Calculated properties

Crystal & Symmetry & System & Functional & Result & experiment \\
\hline
BaBi3KNaO13Re & P-3, no. 147 & (0001) slab & r2SCAN+rVV10 & semilocal ionisation energy 8.60 eV; semilocal electron affinity 6.82 eV & - \\
PbS2Sr & P4/mmm, no. 123 & (001) slab & r2SCAN+rVV10 & surface energy 0.50 J/m2 & - \\
CrVO4-type InPO4 & Cmcm & - & evGW0 & calculated band gap 5.95 eV & band gap 3.8 eV \\
AgS3SrY & C2/m, no. 12 & - & r2SCAN & volume 23.3 Å³/atom & - \\
C2TaTi & I41/amd, no. 141 & - & r2SCAN & shear modulus 225 GPa; Young's modulus 542 GPa & - \\
Ni2RhSb3Y3 & P3m1, no. 156 & - & r2SCAN & volume 21.8 Å³/atom & - \\
ordered K0.5Na0.5InF3 & Pc, no. 7 & - & derived from HSE06, and from the study of self-trapping (r2SCAN+rVV10, with the carrier's self-interaction removed), with any spin-orbit correction & calculated band gap, with any spin-orbit shift, less the depth of the self-trapped hole's level 1.37 eV & - \\
Cu3TaTe4 & P-43m, no. 215 & point defect H_{i} & the study of a defect (r2SCAN, against HSE06's band edges) & defect's formation energy in mid-gap, under the growth that favours it 1.82 eV & - \\
Ni3O4Zn & I4/mmm, no. 139 & - & HSE06 & largest atomic moment 1.68 μB; magnetisation 0.00 T; lead of parallel spins over the best other order -95 meV per magnetic atom & - \\
B16IrRu7 & Imm2, no. 44 & (110) slab & r2SCAN & surface energy 1.96 J/m2 & - \\
Al5GaO9 & C2/m, no. 12 & (100) slab & the study of adsorption in HSE06+D4 (starting from r2SCAN's structures) & adsorption energy of F by HSE06+D4 2.40 eV & - \\
B2LaRh2 & Fddd, no. 70 & - & r2SCAN & net moment 0.00 μB/atom & - \\